1. MoPtPd, (110) film, thickness t ≈ 11 Å (ordered-cell indices), Au substitution at the outermost Pd sites: DFT-HSE06 calculated band gap 0.00 eV
2. ZrTiAg (P4/nmm): DFT-HSE06 calculated band gap 0.00 eV
3. HfTiSi₂O₈ (Immm), (001) facet, slab thickness = 9.6 Å: TASK calculated band gap 1.81 eV
4. MoSeTe (Pnnm), sheet, 2-layer slab: rVV10 calculated band gap 0.99 eV
5. La5ScZn4, (110) film, about 8 Å thick: vdW-DF-C09 calculated band gap 0.00 eV
6. cobalt(II) hexafluoroantimonate (P1̄): DFT-r2SCAN calculated band gap 1.98 eV
7. InGa2P2Sb (Imm2), (010) surface, 8.2 Å film: DFT-HSE06 calculated band gap 0.88 eV
8. NbCu₂ (P6/mmm): HSE12s+SOC calculated band gap 0.00 eV
9. Ti4MoBi (C2/m), (010) surface, 6.8 Å film: DFT (LDA) calculated band gap 0.00 eV
10. In₅GaTeSe₅ (Cm), sheet, 2-layer slab: HSE06+D3 calculated band gap 1.74 eV
11. strontium orthosilicate (P2₁/m): r²SCAN+D3(BJ) calculated band gap 5.20 eV
12. Hf₂SnSe₆ (P3̄1m), sheet, 4-layer slab: HSE12 calculated band gap 0.98 eV
13. Y₆Si₂CI₆ (C2/m): HSE06+D3(BJ) calculated band gap 0.79 eV
14. SiGe₃S₄Se₄ (P1): HSE12 calculated band gap 3.55 eV
15. Pt₂SSe₂Te (P2₁), sheet, thickness 1 layer: HSE12+SOC calculated band gap 2.64 eV
16. Zr₂ZnIn (P4/mmm), (110) facet, slab thickness = 4.3 Å: DFT (LDA) calculated band gap 0.00 eV
17. Mg2Cd3S2Se3 (Cm), (010) surface, 4.2 Å film: HISS calculated band gap 3.79 eV
18. Ca₅Au₄Ge (P4/mmm), (110) facet, slab thickness = 7.5 Å: DFT-HSE06 calculated band gap 0.00 eV
19. Mo2SeTe3 (Pm), sheet, 3 layers: r²SCAN+D3(BJ) calculated band gap 0.00 eV
20. TlAlPo2 (I4/mcm), (101) surface, 8.1 Å film: DFT-HSE06 calculated band gap 1.56 eV
21. SbAsTe₃ (C2/m): HSE06+D3 calculated band gap 0.45 eV
22. KCdSbCl6 (P312), (11-20) surface, 6.8 Å film: N12-SX calculated band gap 4.86 eV
23. In10Sn4Bi (I4/m), (100) surface, 11.2 Å film: DFT-HSE06 calculated band gap 0.00 eV
24. Al₂Ga₂P₃Sb (Cm): DFT-HSE06 calculated band gap 0.71 eV